Q: What does PBEsol give for the Ti2Co2In (101) surface [P4/mbm] (10.7 Å film)?
A: The density of states within about 0.2 eV of the Fermi energy is 0.895 states/eV per atom.

Q: What does HSE06 give for a neutral vacancy on the titanium sublattice (8-fold site) in Ti5In3 [P63/mcm] (32-atom cell, In-rich) (remark: doubtful: it includes the strain energy of another functional's geometry)?
A: The formation energy E_f is 1.6 eV.

Task: estimate the r2SCAN result for Ge substituting for Al (next to 8 Al, 2 Nb and 2 Ta) in TaNbMoAl9 [Fmm2] (1 in 27).
Answer: density of states within about 0.4 eV of the Fermi energy 0.350 states/eV per atom

Q: What does HSE06 give for the Ti3Au4Al (100) surface [I4/mmm] (4.4 Å film)?
A: The magnetic moment per atom is 0.5 μB per atom.

Q: What does PBEsol give for Ti5Ni4P4 [P-1] (remark: doubtful: it relaxed to a cell whose proportions differ from the given one's by over 8%)?
A: The density of states within about 0.4 eV of the Fermi energy is 0.685 states/eV per atom.

Task: estimate the AM05 result for a hafnium substitutional on niobium (16-fold site) in Be3Nb [R-3m] (1 in 12) (remark: doubtful: it includes the strain energy of another functional's geometry).
Answer: substitution energy E_sub 0.4 eV

Q: What does HSE06 give for a neutral vacancy on the antimony sublattice (site 2 of 2) in In7PAs4Sb2 [P1] (28-atom cell)?
A: The calculated maximum gap around the Fermi energy is 0.332 eV and the calculated gap between the highest occupied and lowest unoccupied levels is 0.000 eV.

Q: What does r2SCAN give for YLuNi8Cd2 [P-4m2]?
A: The density is 9.512 g/cm³, the average distance from each atom to its closest neighbor is 2.568 Å, the mean nearest-neighbour (NN) distance of yttrium for a coordination number of 16 is 2.922 Å and the mean nearest-neighbour (NN) distance of lutetium for a coordination number of 16 is 2.901 Å.